Within BEEF-vdW on rev-vdW-DF2 geometries, an ordered monolayer of the phosphonic acid C10H6F17O3P (R-PO(OH)2 → RPO3H* + ½ H2, R = 1H,1H,2H,2H-perfluorodecyl) on pristine (110) facet of Mo (coverage 3.58 molecules nm⁻², 1 per surface cell) (remark: this kind of calculation missed its lab check; such changes were mostly too negative) is found to have a work function change upon coating of -0.18 eV.